{"compound": "uncovered (111) face of iridium", "system": "Cl atom (in Cl2Ti; bonded to Ti, and to Ir of the surface) of the adsorbed product of the step TiCl3* → TiCl2* + Cl* (earlier: TiCl4 dissociates at its bond to Cl), coverage 0.98 per nm²", "method": "PBEsol ΔSCF on r2SCAN+rVV10 geometries", "remark": "not checked against measurements; the product may have lower forms", "Cl 2p3/2 core-electron binding energy shift (ΔCEBE) relative to Cl bound to Ti in an isolated TiCl4 molecule once the adsorbate-free substrate's work function is added [eV]": -1.78}
{"compound": "bare, unpassivated (0001) surface of the α polymorph of Al2O3", "system": "Cl atom (in Cl3Si; bonded to Si, and to Al of the surface) of reacted SiCl4 (split into Cl3Si (on Al and O) and Cl (on Al)), coverage 0.73 per nm²", "method": "PBEsol ΔSCF on r2SCAN+rVV10 geometries", "remark": "not checked against measurements; other products may be lower", "Cl 2p3/2 binding energy shift relative to Cl bonded to Si in gas-phase SiCl4 [eV]": -0.88}
{"compound": "clean Si(100)-p(2×2) with buckled dimers", "system": "Cl atom (bonded to Hf; one of 2 alike) of intact adsorbed HfCl4, coverage 0.85 per nm²", "method": "r2SCAN ΔSCF on r2SCAN+rVV10 geometries", "remark": "not checked against measurements; at best metastable, as a reacted form is lower; less sure, as electrons probably drifted into a level that the hole pulls down", "Cl 2p3/2 binding energy shift relative to Cl bonded to Hf in gas-phase HfCl4 [eV]": -2.33, "screening contribution to the Cl 2p3/2 binding energy shift with respect to Cl bound to Hf in gaseous HfCl4 [eV]": -1.89}
{"compound": "α-cristobalite SiO2 (101) with silanol number α_OH = 4.9 nm⁻² (single silanols)", "system": "Cl atom (in Cl3H2HfO3Zr; bonded to Zr; accepting an H bond from O; one of 3 alike) of the adsorbed product of the step Hf-O-H* + ZrCl4 → Hf-O-ZrCl3* + HCl (earlier: HfCl4 binds at O-H and loses Cl as HCl, then H2O replaces the grafted group's Cl with OH, releasing HCl (three times)), coverage 0.61 per nm²", "method": "PBEsol ΔSCF on r2SCAN+rVV10 geometries", "remark": "not checked against measurements; the product may have lower forms", "Cl 2p3/2 binding energy shift relative to Cl bonded to Zr in gas-phase ZrCl4 [eV]": -1.42}
{"compound": "O-precovered Ru(0001) (0.25 ML, hcp sites, 2×2)", "system": "Cl atom (in Cl2Ge; bonded to Ge, and to Ru of the surface) of reacted GeCl4 (split into Cl2Ge (on O and Ru) and 2 × Cl (on Ru)), coverage 0.99 per nm²", "method": "PBEsol ΔSCF on r2SCAN+rVV10 geometries", "remark": "not checked against measurements; other products may be lower", "Cl 2p3/2 core-electron binding energy shift (ΔCEBE) relative to Cl bound to Ge in an isolated GeCl4 molecule once the adsorbate-free substrate's work function is added [eV]": -2.95}
{"compound": "uncovered (110) face of molybdenum", "system": "Cl atom (bonded to Ti, and to 3 Mo of the surface; one of 2 alike) of intact adsorbed TiCl4, coverage 0.89 per nm²", "method": "RPBE ΔSCF on r2SCAN+rVV10 geometries", "remark": "not checked against measurements; partly dissociated, with a bond stretched by over 18%; at best metastable, as a reacted form is lower", "Cl 2p3/2 core-electron binding energy shift (ΔCEBE) relative to Cl bound to Ti in an isolated TiCl4 molecule once the adsorbate-free substrate's work function is added [eV]": -1.89}
{"compound": "clean (110)-oriented RuAl surface", "system": "Cl atom (in Cl4Ta; bonded to Ta, and to 2 Ru of the surface) of reacted TaCl5 (split into Cl4Ta (on Al and Ru) and Cl (on Al and Ru)), coverage 1.00 per nm²", "method": "RPBE ΔSCF on r2SCAN+rVV10 geometries", "remark": "not checked against measurements; other products may be lower", "Cl 2p3/2 binding energy shift relative to the average over inequivalent Cl atoms bonded to Ta in gas-phase TaCl5, with the adsorbate-free surface's work function added [eV]": -2.50}
{"compound": "a-HfO2 (6.7 OH/nm²)", "system": "Cl atom (bonded to Ti, and to Hf of the surface) of intact adsorbed TiCl4, coverage 0.84 per nm²", "method": "HSE06 ΔSCF on r2SCAN+rVV10 geometries", "remark": "not checked against measurements; one small patch, and a learned potential made the glass; a bond of the surface opens", "Cl 2p3/2 binding energy shift relative to Cl bonded to Ti in gas-phase TiCl4 [eV]": -2.83}